First-principles data

1. orthorhombic Al₅P₄As (No. 44): optB88-vdW (remark: doubtful: it includes the strain energy of another functional's geometry) formation energy -0.7 eV/atom
2. Co2HfGe2 (I4/mmm): r2SCAN meta-GGA formation energy -0.3 eV/atom
3. trigonal Pt₂CuB (No. 164): DFT-LDA formation energy -0.1 eV/atom
4. La3SbBi2 (P-3m1): r2SCAN meta-GGA formation energy -1.4 eV/atom
5. monoclinic BiNbO₄ (No. 13): DFT (PBEsol) formation energy -2.2 eV/atom
6. orthorhombic Hf₃SiC (No. 63): MACE-MPA-0 (machine-learned potential) formation energy -0.8 eV/atom
7. tetragonal LuPd₂Ge₂ (No. 139): WC (remark: doubtful: it includes the strain energy of another functional's geometry) formation energy -0.7 eV/atom
8. YScZn6 (P4/mmm): HSE06 hybrid DFT formation energy -0.3 eV/atom